At the r2SCAN+rVV10//rev-vdW-DF2 level, the reaction Pt(CH3)2(cod)* + O* → Pt(CH2)(CH3)(cod)* + OH* on Pt(111) (cod: 1,5-cyclooctadiene) (remark: the same calculation in rev-vdW-DF2 missed its lab check; a lower path, on which other bonds change too, may exist; a much lower path may exist) shows an activation energy relative to the separately adsorbed reactants of 1.77 eV. At the ωB97M-V//r2SCAN+rVV10 level, the reaction NH3(g) + H* → NH2* + H2(g) (exchange with a surface group; the molecule's H atom bonds to the surface group's H atom, and the rest of the molecule stays on the surface) at a surface In atom on InN(0001):H (H-covered to 0.75 monolayer, 1.30 nm² periodic surface cell) (remark: not checked against measurements; a higher saddle may lie on the way; the barrier may be largely the molecule's release from another site; the saddle covers only a later part of the step; the saddle covers only part of the step; the saddle may be that of another motion) shows an activation energy of the reverse reaction starting from the adsorbed products of 0.34 eV. According to DD-r2SCAN, Pb on Zn's site in zinc-blende ZnS (space group F-43m) (in its lowest form at each charge) (remark: not checked against measurements) has an ε(0/1+) − E$_{v}$ of 1.35 eV, a pressure coefficient of the (+1/0) transition level relative to the valence band maximum of 12 meV/GPa and a d[E$_{C}$ − ε(+1/0)]/dP of 50 meV/GPa. According to r²SCAN, a Ga atom (bonded to 5 O at 1.83 to 2.29 Å) in a-InGaO (In:Ga = 2:1) (undefected host, quenched structure no. 3) (remark: such values missed their lab check; a learned potential made the glass) has a ⁷¹Ga C_Q of 27.0 MHz and an asymmetry η$_{Q}$ of the quadrupole coupling tensor of 0.42.